First-principles data

compound; symmetry; system; functional; remark; result
adsorbate-free (-111) face of monoclinic-phase HfO₂; -; band of the Mo-O stretch of O bonded to Hf and Mo (one mode per cell) at the reacting site after the step MoCl5 → MoCl4* + Cl*, computational cell 1.3 nm² in area; r2SCAN+rVV10; "such values missed their lab check in r2SCAN+rVV10; the product may have lower forms"; harmonic wavenumber 834 cm-1
the reactant complex of the gas-phase ligand exchange ScBr3 + SiF4 → ScBr2F + SiBrF3; -; singlet; PW6B95-D3(BJ)//ωB97X-D3(BJ); not checked against measurements; relative enthalpy ΔH at 298 K (isolated reactants taken as zero) -48.6 kJ/mol
isolated slab with 6 metal-atom layers built from bulk non-polar Pbcn ZrO₂ in the (100) orientation; -; Miller indices referred to a 5.0 × 5.6 × 5.2 Å cell, under +3% biaxial strain, clean surfaces; r2SCAN+rVV10; "not checked against measurements; the Pbcn crystal isn't quite a minimum; it may have no barrier to the lower form; only metastable"; energy relative to the most stable structure found for this film 12 meV per cation
bond scission Si₂Cl₆* → SiCl₂SiCl₃* + Cl* on the δ-Ni₂Si(100) slab (b < a < c) terminated in Ni and precovered with 22.9 Ni per nm²; -; slab area 1.05 × 10⁻¹⁴ cm² per cell; harmonic transition-state theory on rev-vdW-DF2; "this method missed its lab check on clean surfaces' barriers; the saddle is mainly another motion than the bond's breaking; may be too fast, as any rise to the separated fragments isn't counted"; "log10(kf/s⁻¹) at 200 °C 12.0; log10(kf/s⁻¹) at 300 °C 12.0; log10(kf/s⁻¹) at 400 °C 12.1; log10 of the reaction probability per incident gas molecule at 300 °C 0.0"
bare Cu₂O(111) surface; -; C atom (bonded to 2 O and C) of intact adsorbed acetic acid, adsorption density 0.81 nm⁻²; PBEsol ΔSCF on r2SCAN+rVV10 geometries; "its lab check passed, but had no case like this; another termination may be more stable; the surface is metastable, as it has a lower form; includes a rearrangement of the slab; less sure, as electrons probably drifted into a level that the hole pulls down"; EB(C 1s) (adsorbate-free surface E_vac = 0, calibrated to one experimental line) 293.33 eV
NH₃-assisted H₂O₂ oxidation of the Si–H bond in Si(SiH₃)₂(OH)-H in water (Si cluster model); -; 3 extra explicit H2O, preassociated etchant at 1 mol/L, multistep oxidation; PBE0-D3(BJ)/SMD//B3LYP-D4; this method missed its lab check; "ΔG(separated reactants → reactant complex) at 25 °C 10.7 kJ/mol; relative Gibbs energy of TS1 (Si-O bond forming and H transfer, 25 °C, separated reactants taken as zero) 38.0 kJ/mol; free energy of the adduct intermediate relative to the isolated reactants at 25 °C 33.0 kJ/mol; relative Gibbs energy of TS2 at 25 °C (forming H–O, breaking Si–H and O–O, separated reactants = 0) 81.3 kJ/mol; Gibbs free energy of the product complex relative to the separated reactants at 25 °C -416.3 kJ/mol"
Ta₃N₅ glass; -; one Ar atom, site of lowest insertion energy in one supercell, nearest atom of the unperturbed glass 0.55 Å from its center, tightest contact Ar–N 2.60 Å; rev-vdW-DF2 on r2SCAN+rVV10 geometries; "not checked against measurements; a learned potential made the glass; bonds of the glass change; counted from a lower form of the glass"; solution energy E_sol (gas-phase reference, negative = bound) 1.61 eV
cubic ScAl intermetallic; No. 221; self-supporting film (orientation (100), thickness 0.84 nm), 5-atomic-layer slab, Al termination on both surfaces, 300 K, current ∥ [011]; PBEsol on rescaled r2SCAN geometries; not checked against measurements; "G_ball/W (ΔEF = -0.2 eV) 5.91 G₀/nm; G_ball/W (ΔEF = -0.1 eV) 6.10 G₀/nm; G_ball/W (ΔEF = +0.1 eV) 4.75 G₀/nm; G_ball/W (ΔEF = +0.2 eV) 3.99 G₀/nm"